Computed values

Task: estimate the HSE06 hybrid DFT result for BaGeTeO6 (P312).
Answer: theoretical band gap 5.14 eV